Computed values

r2SCAN run on Cl substituting for Ni at the Σ5 (310)[001] symmetric tilt grain boundary in fluorite NiSi2, substituting for Ni 1.2 Å from the boundary plane, one solute atom per 0.92 nm² (remark: not checked against measurements; the solute relaxes over 1 Å off that site) finished: segregation energy from a substitutional site in bulk NiSi2 (negative if bound) = -2.38 eV